{"formula": "HfSbTe", "sg": "Immm, orthorhombic", "xc": "r2SCAN+rVV10", "atomic volume [Å3/atom]": 25}